With r²SCAN+rVV10 shifted to the HSE06 gap, we obtain for C14H12Cl2O2 [P-1] an energy at which direct absorption first reaches 1 per micrometre of 3.18 eV, a theoretical energy difference ΔE (absorption onset minus band gap) of 0.49 eV, an energy at which direct absorption first reaches 10 per micrometre of 3.19 eV, a 589 nm absorption coefficient due to k-conserving transitions of 0.00 per μm and an ideal solar cell efficiency for a 0.5 μm thick absorber with direct absorption only of 1.9 %.